A Ga atom (bonded to 4 O; 2.38 Å from the defect) at an O vacancy (charge +2; the missing O was bonded to 3 Ga; nearest metals Ga at 1.8 Å, Ga at 2.0 Å, Ga at 2.4 Å, Ga at 3.2 Å and Ga at 3.2 Å) in amorphous Ga-Zn oxide (Ga:Zn = 5:1) was studied in LAK on r²SCAN geometries (remark: such values missed their lab check; a learned potential made the glass; the sign means little, as η is near 1), where its quadrupole coupling C_Q of ⁷¹Ga equals -14.6 MHz. Within HSE06 on r²SCAN geometries, a Ga atom (bonded to 4 O at 1.80 to 1.90 Å) in amorphous In-Ga oxide (In:Ga = 1:5) (defect-free, quenched sample 8) (remark: such values missed their lab check; a learned potential made the glass) is found to have a quadrupole coupling C_Q of ⁷¹Ga of 19.1 MHz. A Ga atom (with a share of the trapped electrons; neighbours O at 1.85, 1.96 and 2.06 Å; nearest metal Ga at 2.49 Å; 1.22 Å from the defect) at an O vacancy (charge 0; the missing O was bonded to 2 Ga and 2 Zn; nearest metals Ga at 1.2 Å, Ga at 1.6 Å, Zn at 2.4 Å, Zn at 2.4 Å and Zn at 3.4 Å) in amorphous GaZnO_x (Ga/Zn = 1/1) was studied in LAK on r²SCAN geometries (remark: such values missed their lab check; a learned potential made the glass; the sign means little, as η is near 1), where its quadrupole coupling C_Q of ⁷¹Ga equals 24.5 MHz and its field-gradient asymmetry η equals 0.98.